1. α-cristobalite SiO2(101) slab terminated by 4.9 single Si–OH groups per nm² of surface, etch step (*CH2)(*O)2SiF + HF(g) + HF(g) → (*CH2)(*O)SiF2 + *OH + HF(g) (HF breaking the Si-O back bond, with a second HF as the proton's relay; CH2 in place of one of the site's O neighbours), supercell cross-section 1.63 nm²: HSE06-D3(BJ)//r2SCAN+rVV10 with a ωB97M-V cluster correction (remark: r2SCAN+rVV10 missed its lab check on barriers; a higher saddle may lie on the way) forward barrier from the adsorbed state 1.85 eV, E_TS (relative to separated reactants) 0.58 eV, E_a,rev (from adsorbed products) 0.91 eV
2. H-terminated Si(111) with one H per top-layer Si atom, etch step (*Si)SiH3 + H2O(g) → *SiH + SiH3(OH)(g) (H2O breaking the last Si-Si back bond), 1.15 nm^2 surface supercell: rev-vdW-DF2//r2SCAN+rVV10 (remark: r2SCAN+rVV10 missed its lab check on barriers) activation energy E_a, referenced to the adsorbed state 1.36 eV, E_TS relative to the separated reactants 1.24 eV, reverse activation barrier relative to the adsorbed products 1.84 eV, overall energy barrier, desorption included (largest energy rise from any state to any later state) 1.36 eV